ωB97M-V//ωB97X-D3(BJ) predicts that gaseous BMe2(OiPr) (name: isopropoxydimethylborane) (remark: not checked against measurements) has a vertical ionization energy of 10.16 eV and an adiabatic ionization energy of 9.36 eV.
PBE0-D3(BJ) on r2SCAN+rVV10 geometries predicts that one N2 molecule in amorphous Ta2O5 network (in the ring of 5 Ta and 5 O forming one cell's limiting constriction, whose centre lies 1.31 Å from the nearest atom of the undistorted network, shortest contact 2.41 Å for N···O) (remark: not checked against measurements; a learned potential made the glass; bonds of the glass change) has an activation energy of permeability (peak of the lowest-barrier path across the glass, gas-phase reference) of 3.68 eV and a bottleneck energy of the easiest diffusion path through the glass, relative to the most stable site of 4.04 eV.
HISS gives a hydrogen interstitial defect (H_i) in sinoite (disilicon dinitride oxide) (total magnetization (μB): 0 for q = +1, 1 for q = 0) (remark: a lower electronic state was found; one charge is never the lowest (negative U); the carrier changes its orbital on the way; one vibration describes it poorly; from an extrapolated curve; such barriers missed their lab check, and real ones can be far lower) a classical electron capture barrier at charge +1 from the configuration coordinate diagram of 0.13 eV, a Marcus barrier for conduction-band electron capture by the +1 charge state of 0.19 eV and a ΔE_b for h⁺ capture (Marcus), initial charge state 0 of 0.01 eV.
LDA on r2SCAN+rVV10 geometries gives an unsupported (100) thin film of β-phase (C2/m) Ga2O3 with a thickness of 6 cation layers (indexed using lattice parameters 12.2, 3.0 and 5.8 Å, 2×1 simulation cell, 1 H2O per 35 Å² added to each of the two surfaces) (remark: not checked against measurements; sensitive to the arrangement of H) a magnitude of the vacuum-level offset between the two faces of 0.01 eV.
r2SCAN+rVV10 gives a Ru atom (in C8H10O2Ru; bonded to 6 C, and to O of the surface) of the adsorbed product of the step Ru(dmbd)(CO)3 → Ru(dmbd)(CO)2* + CO (dmbd = 2,3-dimethylbutadiene) on hydroxylated α-Al2O3(0001) slab carrying 15.3 bridging OH groups per square nanometer of surface (at a coverage of 0.73/nm²) (remark: the product may have lower forms) a d_min(Ru–C) of 1.88 Å, a longest Ru–C bond length of 2.24 Å, a Ru(adsorbate)-O(surface) bond distance of 2.33 Å and a vertical distance above the highest heavy atom of the adsorbate-free surface of 2.4 Å.
r2SCAN-D4//ωB97X-D3(BJ) predicts that the gas-phase dissociative ionization e⁻ + TaF4(NHtBu) → TaF3(NHtBu) + F⁺ + 2 e⁻ (remark: not checked against measurements) has a thermochemical onset at 0 K of 23.76 eV.
dielectric-dependent range-separated hybrid r2SCAN gives substitutional defect Zn_Mo in an unsupported 2H-MoS2 sheet one monolayer thick (remark: such values missed their lab check) a (-1/-2) thermodynamic transition level above the valence band edge of 2.63 eV, a (-1/-2) thermodynamic transition level below the conduction band edge of 0.13 eV and an ε(-1/-2) − E_vac of -4.03 eV.
B2GP-PLYP-D3(BJ)//ωB97X-D3(BJ) gives the gas-phase dissociation HfCl3(Me-amd) → HfCl3 + Me-amd (Me-amd: N,N'-dimethylacetamidinato) (remark: not checked against measurements) a ΔE_diss(0 K) of 5.44 eV.
HSE06 ΔSCF on r2SCAN+rVV10 geometries gives an F atom (bonded to C, and to Hf of the surface) of intact adsorbed CHF3 on amorphous HfO2 with 6.7 OH per nm² (coverage 0.84 per nm²) (remark: not checked against measurements; one small patch, and a learned potential made the glass) a ΔBE(F 1s) vs. F bonded to C in CHF3(g) of -1.42 eV.
rev-vdW-DF2 gives the reaction Mo((CH3)3CN)2(N(CH3)2)2* → Mo((CH3)3CN)2(N(CH3)2)* + N(CH3)2* on Mo/N-terminated β-Mo2N(001) (remark: this method missed its lab check; the program warned about an electronic state) an activation energy from the adsorbed reactant of 0.80 eV and a transition-state energy relative to the gas-phase reactant of -4.65 eV.
r2SCAN+rVV10 gives the band of the antisymmetric Si-N stretch of NH bonded to two Si (mixed with the bend of NH bonded to two Si; motion of the slab's own bonds; 9 modes per cell) on β-Si3N4(0001) with 6.0 F and 6.0 NH per nm² (supercell cross-section 1.5 nm²) (remark: such values missed their lab check in r2SCAN+rVV10) a lowest harmonic normal-mode frequency within the band of 956 cm-1, a max. harmonic freq. in the band of 973 cm-1, a ν̃_harm (E ⊥ surface) of 956 cm-1 and an ω_harm (E ∥ surface) of 962 cm-1.
transition-state theory on r2SCAN+rVV10 predicts that 1-octanethiol adsorbed on clean molybdenum (110) surface (simulation cell cross-section 1.54 nm²) has an Arrhenius desorption activation energy of the intact molecule at 250 °C of 2.54 eV, a log10(ν_des / s⁻¹) for desorption of the intact molecule at 250 °C of 19.8, a base-10 logarithm of the rate constant for desorption of the intact molecule in s⁻¹ at 150 °C of -10.4, a base-10 logarithm of the rate constant for desorption of the intact molecule in s⁻¹ at 250 °C of -4.6, a base-10 logarithm of the rate constant for desorption of the intact molecule in s⁻¹ at 350 °C of -0.7 and a base-10 logarithm of the rate constant for desorption of the intact molecule in s⁻¹ at 450 °C of 2.0.
r2SCAN+rVV10 gives pseudomorphic Ag on bare cubic TaN(100) (1 monolayer) (remark: depends on the slab's thickness, as the crystal is unstable; a soft, vacancy-free slab, unlike the real crystal; the slab's layers can slide, which moves energies by 0.2 eV) a work function of 4.21 eV, a d_min(first layer–N_sub) of 2.91 Å, a Bader partial charge per atom in the first layer of -0.13 e, an abs(m_s) per atom in the topmost layer, Hirshfeld partitioning of 0.00 μ_B and a surface d-band center vs. E_F, top layer of -3.98 eV.
r2SCAN+rVV10 predicts that O atom adsorbed on the amorphous InGaZnO4 surface at 6.9 OH/nm² (surface coverage 0.86 /nm²) (remark: not checked against measurements; one small patch, and a learned potential made the glass; the surface is metastable, as it has a lower form; a bond of the surface opens) has a binding energy to the surface (negative if bound) of -2.28 eV and an adsorption energy with respect to 1/2 O2(g) of 0.55 eV.
r2SCAN+rVV10//rev-vdW-DF2 gives the elementary step CH2* + * → CH* + H* on Al3Ta(110) with Al termination (remark: the same calculation in rev-vdW-DF2 missed its lab check) an activation energy from the adsorbed reactant of 0.93 eV.
DFT (r2SCAN) predicts that an In atom (bonded to 5 O; to 6 O without the defect; 2.80 Å from the defect) at an O vacancy (charge +2; the missing O was bonded to 4 In and 1 Zn; nearest metals Zn at 2.2 Å, In at 2.5 Å, In at 2.6 Å, In at 2.7 Å and In at 2.8 Å) in a-In-Zn-O (cation ratio In:Zn = 5:1) (remark: not checked against measurements; a learned potential made the glass; without the cell's charged background, about 0.2 eV higher per unit of positive charge; with the core hole its sign may differ) has an initial-state ΔBE(In 1s) vs. the In mean in the defect-free film of 0.48 eV and a defect-induced initial-state shift in the In 1s binding energy of the same atom of 0.21 eV.